DFT results

r2SCAN gives La3Ni4Al4 in I-43m, cubic an occupation n_3p per Al atom of 2.2 and a mean energy of the filled aluminum 3p states measured from the Fermi level of -2.31 eV.
r2SCAN gives Pt3Ag in P4/mmm, tetragonal an occupation n_5d per Pt atom of 9.0, a mean energy of the filled platinum 5d states measured from the Fermi level of -3.13 eV, an occupation n_4d per Ag atom of 9.8 and a mean energy of the filled silver 4d states measured from the Fermi level of -4.34 eV.
r2SCAN gives V3As2 in C2/m, monoclinic an occupation n_3d per V atom of 4.0, a mean energy of the filled vanadium 3d states measured from the Fermi level of -1.91 eV, an occupation n_4s per As atom of 1.6, a mean energy of the filled arsenic 4s states measured from the Fermi level of -12.00 eV, an occupation n_4p per As atom of 3.9 and a mean energy of the filled arsenic 4p states measured from the Fermi level of -4.17 eV.
r2SCAN gives NbFeRuIr in Pmmm, orthorhombic an occupation n_4d per Nb atom of 4.2, a mean energy of the filled niobium 4d states measured from the Fermi level of -3.35 eV, an occupation n_3d per Fe atom of 6.5, a mean energy of the filled iron 3d states measured from the Fermi level of -3.03 eV, an occupation n_4d per Ru atom of 7.4 and a mean energy of the filled ruthenium 4d states measured from the Fermi level of -2.70 eV.
r2SCAN predicts that YMgNiCu in F-43m, cubic has an occupation n_4d per Y atom of 2.7, a mean energy of the filled yttrium 4d states measured from the Fermi level of -2.13 eV, an occupation n_3d per Ni atom of 9.0, a mean energy of the filled nickel 3d states measured from the Fermi level of -1.51 eV, an occupation n_3d per Cu atom of 9.7 and a mean energy of the filled copper 3d states measured from the Fermi level of -3.21 eV.
r2SCAN+rVV10 predicts that C17H10FN3O2 in P-1, triclinic has an occupation n_2p per N atom of 3.1, an occupied N 2p band center relative to the valence band maximum of -4.68 eV, an occupation n_2p per F atom of 5.3 and an occupied F 2p band center relative to the valence band maximum of -6.18 eV.
r2SCAN+rVV10 predicts that C14H15NO5 in P-1, triclinic has an occupation n_2p per C atom of 2.7, an occupied C 2p band center relative to the valence band maximum of -5.24 eV, an occupation n_1s per H atom of 0.7, an occupied H 1s band center relative to the valence band maximum of -5.54 eV, an occupation n_2p per O atom of 4.4 and an occupied O 2p band center relative to the valence band maximum of -4.28 eV.
r2SCAN predicts that Sc8As3NS3 in R-3m has an occupation n_2p per N atom of 4.3, a mean energy of the filled nitrogen 2p states measured from the Fermi level of -4.30 eV, an occupation n_3p per S atom of 4.8 and a mean energy of the filled sulfur 3p states measured from the Fermi level of -5.36 eV.
r2SCAN gives WMo2 in I4/mmm, tetragonal an occupation n_5d per W atom of 4.8, a mean energy of the filled tungsten 5d states measured from the Fermi level of -3.12 eV, an occupation n_4d per Mo atom of 5.2 and a mean energy of the filled molybdenum 4d states measured from the Fermi level of -3.04 eV.
r2SCAN gives Pt2Al3 in P-3m1, trigonal an occupation n_5d per Pt atom of 9.0, a mean energy of the filled platinum 5d states measured from the Fermi level of -4.48 eV, an occupation n_3p per Al atom of 2.1 and a mean energy of the filled aluminum 3p states measured from the Fermi level of -4.32 eV.
r2SCAN gives Y2Au3In5 in Cmc21, orthorhombic an occupation n_4d per Y atom of 2.1, a mean energy of the filled yttrium 4d states measured from the Fermi level of -2.45 eV, an occupation n_5d per Au atom of 9.5, a mean energy of the filled gold 5d states measured from the Fermi level of -5.30 eV, an occupation n_5s per In atom of 1.2 and a mean energy of the filled indium 5s states measured from the Fermi level of -5.90 eV.
r2SCAN+rVV10 predicts that RbCdScCl6 in P-31c has an occupation n_4p per Rb atom of 6.0, an occupied Rb 4p band center relative to the valence band maximum of -8.22 eV, an occupation n_4d per Cd atom of 10, an occupied Cd 4d band center relative to the valence band maximum of -6.23 eV, an occupation n_3d per Sc atom of 1.5 and an occupation n_3p per Cl atom of 5.6.
r2SCAN predicts that YAg2In in P63/mmc, hexagonal has an occupation n_5p per In atom of 2.6 and a mean energy of the filled indium 5p states measured from the Fermi level of -2.40 eV.
r2SCAN predicts that Sc2Fe3Ru in P63/mmc has an occupation n_3d per Sc atom of 1.9, a mean energy of the filled scandium 3d states measured from the Fermi level of -1.66 eV, an occupation n_3d per Fe atom of 6.7, a mean energy of the filled iron 3d states measured from the Fermi level of -2.40 eV, an occupation n_4d per Ru atom of 7.5 and a mean energy of the filled ruthenium 4d states measured from the Fermi level of -2.37 eV.
r2SCAN+rVV10 gives C3H9Cl3N2Si in P21/c, monoclinic an occupation n_2p per C atom of 3.2, an occupied C 2p band center relative to the valence band maximum of -5.02 eV, an occupation n_3p per Cl atom of 5.4 and an occupied Cl 3p band center relative to the valence band maximum of -3.38 eV.
r2SCAN+rVV10 gives KSr2SbBr8 in P2/m, monoclinic an occupation n_3p per K atom of 6.0, an occupied K 3p band center relative to the valence band maximum of -11.96 eV, an occupation n_5s per Sb atom of 2.0, an occupied Sb 5s band center relative to the valence band maximum of -7.48 eV, an occupation n_5p per Sb atom of 2.1 and an occupation n_4p per Br atom of 5.6.